{"compound": "the transition state of the gas-phase ligand exchange CuCl + SiH(CH3)3 → CuH + SiCl(CH3)3", "system": "singlet path", "method": "ωB97X-D3(BJ)", "Si-Cl distance (forming bond) [Å]": 2.70, "Si-Cl Mayer bond order (forming bond)": 0.31}
{"compound": "rock-salt MgO", "system": "selenium-on-oxygen substitution (Se_O), neutral, 1e20 defects/cm³", "method": "r²SCAN + T-matrix and Boltzmann transport", "remark": "this method missed its lab check", "lattice thermal conductivity at 300 K (free paths limited by boundaries to 20 nm) [W/(m K)]": 14.9, "lattice thermal conductivity at 300 K (free paths limited by boundaries to 100 nm) [W/(m K)]": 22.2, "lattice thermal conductivity at 300 K (free paths limited by boundaries to 1000 nm) [W/(m K)]": 29.6}
{"compound": "reaction cyclo[CH2CH2CHCHCH]* → CpH* + H* on Mo/N-terminated β-Mo2N(001)", "method": "r²SCAN+rVV10//rev-vdW-DF2", "remark": "not checked against measurements", "reaction energy (each species adsorbed separately) [eV]": -0.32}
{"compound": "stack of SiO2 on relaxed Si0.25Ge0.75(001)", "system": "interface 1", "method": "HISS", "remark": "one small model of the interface; the alloy is an ordered stand-in; the same calculation in HSE06 missed its lab check", "valence band offset (VBM of Si0.25Ge0.75 less that of amorphous SiO2) [eV]": 4.92, "conduction band offset (CBM of amorphous SiO2 less that of Si0.25Ge0.75) [eV]": 2.51}
{"compound": "SiCH3(ads) on hex. MoSi2(10-11) (Si-term.)", "method": "RPBE//rev-vdW-DF2", "remark": "the same calculation in rev-vdW-DF2 missed its lab check", "formation energy (against CH4(g), SiH4(g) and H2(g)) [eV]": -0.22}
{"compound": "C40 VSi2", "space_group": "P6222", "method": "RPBE//rev-vdW-DF2", "harmonic enthalpy of formation at 298 K [eV/atom]": -0.453}
{"compound": "aqueous cleavage of the Si-O bond of Si(OH)-O at a corner of the prism Si6O9, on the edge between its two triangles, whose other corners bear H (a cluster model of SiO2) by HF with H3O⁺", "system": "3 further explicit waters, etchant at 1 mol/L, its parts already together, a second alternative to the lowest path found, associative path", "method": "LC-ωPBE-D3(BJ)/SMD//B3LYP-D4", "remark": "this method missed its lab check", "Gibbs energy barrier at 25 °C (largest rise from the reactants or any minimum reached first) [kJ/mol]": 75.0}
{"compound": "the gas-phase dissociative electron attachment e⁻ + LaH2(NH2) → LaH2 + NH2⁻", "method": "CCSD(T)//ωB97X-D3(BJ)", "remark": "not checked against measurements", "thermochemical threshold energy at 0 K [eV]": 3.46}
{"compound": "amorphous Si3N4 with 4.3×10¹⁴ cm⁻² NH2 and 4.3×10¹⁴ cm⁻² NH", "system": "reaction [C4H11N]* + HfCl4 → [C4H11N]·HfCl4* at a full inhibitor layer of butylamine (bound by BuNH2 → C4H11N*; 1.7 per nm²), 1.16 nm² cell, gas at 10 Pa", "method": "transition-state theory on optB88-vdW//r²SCAN+rVV10", "remark": "not checked against measurements; an unconfirmed saddle; its edge-sharing tetrahedra may be unusually reactive; one patch of a glass that a learned potential made; the reference layer relaxed to a lower form; the slab has a lower form; with estimated vibrations", "log10 of the rate constant of the reaction from the adsorbed state in s⁻¹ (250 °C)": -1.4}
{"compound": "two-atom system of uncharged Ar and Re in free space", "system": "lowest electronic state found, relative to the separate atoms", "method": "scalar-relativistic r²SCAN", "remark": "not checked against measurements; lacks spin-orbit coupling, which matters here", "interaction energy (1 Å apart) [eV]": 141.6, "interaction energy (1.1 Å apart) [eV]": 91.65, "interaction energy (1.2 Å apart) [eV]": 60.46, "interaction energy (1.3 Å apart) [eV]": 40.20, "interaction energy (1.4 Å apart) [eV]": 26.90, "interaction energy (1.5 Å apart) [eV]": 18.12}
{"compound": "AlClF adsorbed on Al/Ni-terminated NiAl(110)", "method": "optB88-vdW//rev-vdW-DF2", "remark": "the same calculation in rev-vdW-DF2 missed its lab check", "formation energy (against Al(s), HCl(g), HF(g) and H2(g)) [eV]": -3.96}
{"compound": "gas-phase dissociative electron attachment e⁻ + nBuOH → nBu⁻ + OH", "system": "parent molecule: 1-butanol", "method": "ωB97M-V//ωB97X-D3(BJ)", "remark": "not checked against measurements", "thermochemical threshold energy at 0 K [eV]": 4.00}
{"compound": "fourth transition state in the aqueous cleavage of the Mo-O bond of MoO2(OH)-OMoO2OH (a cluster model of MoO3) by two HF", "system": "3 further explicit waters, etchant at 1 mol/L, its parts already together, a path on which the metal first binds the new group; at this point: Mo-O breaks", "method": "ωB97M-V/SMD//B3LYP-D4", "Mo-O Wiberg bond order (bond to the leaving group)": 0.04, "intrinsic atomic orbital charge on the central Mo [e]": 2.00, "intrinsic atomic orbital charge on the leaving O [e]": -0.79}
{"compound": "cyclo[C(CC)CHCHCHCHCH]_ads → cyclo[C(CC)CCHCHCHCH]_ads + H_ads at the ruthenium (10-15) surface", "method": "harmonic transition-state theory on rev-vdW-DF2", "remark": "this method missed its lab check on barriers", "log10 of the forward rate constant in s⁻¹ (200 °C)": 6.5, "log10 of the forward rate constant in s⁻¹ (300 °C)": 7.6, "log10 of the forward rate constant in s⁻¹ (400 °C)": 8.4, "log10 of the backward rate constant in s⁻¹ (300 °C, per site at unit coverages)": 7.0}
{"compound": "gas-phase reaction SiF2Cl2 → SiF2Cl + Cl", "method": "a collision-limit estimate on ωB97M(2)//PBE0-D3(BJ)", "remark": "not checked against measurements", "log10 of an upper bound on the high-pressure rate constant in s⁻¹ (200 °C)": -35.5, "log10 of an upper bound on the high-pressure rate constant in s⁻¹ (300 °C)": -26.3, "log10 of an upper bound on the high-pressure rate constant in s⁻¹ (400 °C)": -19.8}
{"compound": "O interstitial near the amorphous HfO2/amorphous InGaZn4O7 interface", "system": "0.5 Å into the amorphous InGaZn4O7 from interface 1, bonded to 1 Ga + 1 Hf + 1 O at charge 0, bonded to 1 Ga + 1 Hf + 2 Zn at charge -2, Fermi level at the VBM of amorphous InGaZn4O7, against O2 molecules", "method": "HISS", "remark": "one site in one model; not checked against measurements", "formation energy (charge 0) [eV]": 0.36, "formation energy (charge -1) [eV]": 3.26, "formation energy (charge -2) [eV]": 5.46}